At the r2SCAN level, Sr2YNi3O8 in P4/mmm shows a net magnetic moment μ of 0.21 μB/atom. At the r2SCAN level, rhombohedral Mg3FeNi8O16 (magnesium iron nickel oxide) in R3m shows a net magnetic moment μ of 0.50 μB/atom. According to AM05, tetragonal Pb2HfRuO6 (lead hafnium ruthenium oxide) in I4mm has a net magnetic moment μ of 0.20 μB/atom. At the LDA (VWN) level, orthorhombic Fe7Pt8Ni intermetallic in Cmmm (at 16 GPa) shows a net magnetic moment μ of 1.37 μB/atom.